Computed values

CaNiGe in P213 by r2SCAN -> ρ_calc 4.76 g/cm^3, energy relative to competing phases 20 meV atom⁻¹, cohesive energy (E_coh) 4.09 eV/atom, total DOS at the Fermi energy 0.24 per eV per atom
BaC6 in R-3m, #166 by r2SCAN -> ρ_calc 4.05 g/cm^3, cohesive energy (E_coh) 6.96 eV/atom, total DOS at the Fermi energy 0.21 per eV per atom